First-principles data

rhombohedral Cl₆CsRe in No. 166, under 3 GPa pressure by TPSS => magnetic moment per atom 0.25 μ_B/atom
cubic MoNb in No. 221, uniaxially strained by -3% along [110] by DFT (PBEsol) => theoretical density 9.723 g/cm3, ⟨dNN⟩ 2.714 Å, shortest Nb–neighbor distance in the first coordination shell 2.714 Å, longest Nb bond length in the first coordination shell 2.800 Å, average transverse strain 1.115 %
RbCrSe2 in R-3m, on the lattice of CsCrSe2 by WC => highest spin magnetic moment among all atomic sites 2.845 μ_B, magneto-crystalline anisotropy energy per atom (positive values indicate an easy axis) 0.010 meV/atom, uniaxial magnetocrystalline anisotropy constant Ku (positive for easy axis) 0.061 MJ/m³, orbital contribution to the magnetic moment of the most magnetic element -0.004 μ_B
tetragonal CaFe₂Si₂ in No. 139, uniaxially strained by -2% along [001] by DFT-LDA (remark: doubtful) => strain-induced change in total energy 1.778 meV/atom, uniaxial tensile stress (negative in compression) -2.348 GPa